Simulation summary

- Li2S (P63/mmc): HSE06 hybrid DFT theoretical band gap 4.7 eV
- GaSrLiH6 (F-43m, no. 216): r2SCAN meta-GGA energy of formation -0.3 eV per atom
- VRbN2 (I-42d, no. 122): DFT (PBE) density 3.88 g/cm³, energy above competing phases -129 meV/atom, cohesive energy 4.93 eV/atom
- PHSF2 (P2_1/c, no. 14): r2SCAN+D4 energy of formation -1.5 eV per atom